DFT results

| crystal | space group | system | method | result | lab value |
|---|---|---|---|---|---|
| Ta3W4 | R3 | neutral W vacancy (site 2 of 2), 35-atom cell, W-rich | DFT (PBE) | defect formation enthalpy ΔHf 3.94 eV | - |
| SnGe4SeTe4 | No. 160 | (11-20)-oriented surface, 8.4 Å film | DFT (r2SCAN) | surface formation energy 0.28 J/m² | - |
| InGaN2 | No. 8 | (010)-oriented surface, 6.7 Å film | PET-OMat-S (machine-learned potential) | surface formation energy 1.31 J/m² | - |
| Bi3SbSe2Te4 | No. 8 | - | DFT (PBEsol) | separation of the closest pair of atoms 2.857 angstrom | - |
| TiCuAl4 | No. 129 | zirconium on the titanium site, 1 in 4 | DFT (LDA) | N(E) within ~0.4 eV of EF 0.691 states/eV per atom | - |
| ZrTiNbN3 | Imm2 | (010) surface, 4.4 Å film | DFT (PBEsol) | N(E) within ~0.2 eV of EF 0.490 states/eV per atom | - |
| CdZn3S3Se | Cm | - | MACE-MPA-0+D3(BJ) (machine-learned potential) | Hill-averaged shear modulus GH 23.74 GPa; Hill Young's modulus EH 63.84 GPa; Hill-averaged Poisson ratio 0.345 | - |
| Ge3Sn3Si2 | No. 8 | - | DFT (PBE) | average distance d_avg from Si to the 4 nearest atoms 2.581 angstrom; average distance d_avg from Sn to the 4 nearest atoms 2.690 angstrom | - |
| In4As3P | P-43m | - | DFT (PBE) | formation energy -0.25 eV atom⁻¹ | - |
| hexagonal WSi2 | P6222 | (0001) surface, 4.4 Å film | DFT (r2SCAN) | work function 4.37 eV | WSi2 (I4/mmm): work function 4.7 eV (300 K) |
| CsB3C5 | Amm2 | neutral Cs interstitial, 36-atom cell | DFT (LDA) | N(E) within ~0.4 eV of EF 0.149 states/eV per atom | - |
| InGaSSe | No. 160 | sheet, 1 layer | PBE+D3(BJ) | E_vac − E_CBM 4.47 eV | - |